DFT results

## a-SiO2 (4.1 OH/nm²), trichloro(propyl)silane adsorbed, 1.45 nm² periodic slab, gas held at 10 Pa
transition-state theory on ωB97M-V//r²SCAN+rVV10 results
remark: not checked against measurements; one patch of a glass that a learned potential made; the slab has a lower form
common logarithm of the fraction of sites occupied by the intact molecule at equilibrium at 250 °C, disregarding reactions: -6.0

## reaction Ir(CH2CHCHCH2)(Cp)* → Ir(CH2CHCHCH2)* + (Cp)* on Ir(211)
harmonic transition-state theory on rev-vdW-DF2 results
remark: this method missed its lab check on barriers; the saddle has no imaginary mode on a rigid slab; the barrier may be far too high, as the path may not begin at the reactant's lowest pose; DFT didn't follow the whole path
base-10 logarithm of the forward reaction rate constant in s⁻¹ at 200 °C: 3.8
base-10 logarithm of the forward reaction rate constant in s⁻¹ at 300 °C: 5.4
base-10 logarithm of the forward reaction rate constant in s⁻¹ at 400 °C: 6.5
lg(k_rev/s⁻¹) at 300 °C, site-normalised, unit coverages: -10.8
log10 of the reaction probability per incident gas molecule at 300 °C: 0.0

## Bi7Cu4S12 (#12), crystal structure from r²SCAN, cell edges b, c, a in order of increasing length
r²SCAN + Boltzmann transport with a constant mean free path results
remark: this method missed its lab check; so anisotropic that a polycrystal's value can lie far from the mean
apparent charge-carrier density from the modulus of the mean Hall constant at 295 K: 0.0825 ×10²² cm⁻³
Hall mobility μH at 295 K per nanometer of mean free path: 9.52 cm2/V·s

## clean W(110), reaction HfCl4 → HfCl4* (between the inhibitors) at a full inhibitor layer of diethyl disulfide (bound by Et2S2 → 2 C2H5S*; 2.7 per nm²), less one molecule per cell,, 1.48 nm² periodic slab, gas held at 10 Pa
transition-state theory on optB88-vdW//r²SCAN+rVV10 results
remark: not checked against measurements; from a constrained structure, not a true saddle; the inhibitors move aside, over an unknown barrier; the top may be a constrained point on the way into the layer; with estimated vibrations
log10 of the net rate per site in s⁻¹ at 150 °C, ignoring competing reactions: 4.2
log10 of the net rate per site in s⁻¹ at 250 °C, ignoring competing reactions: 4.1
log10 of the net rate per site in s⁻¹ at 350 °C, ignoring competing reactions: 2.8